DFT results

PET-OMat-S (machine-learned potential) gives Rh₃Ni₃Ru₂Al₈ (#123) (P4/mmm ordering, 67% unlike pairs) an atomic volume of 13 Å3/atom.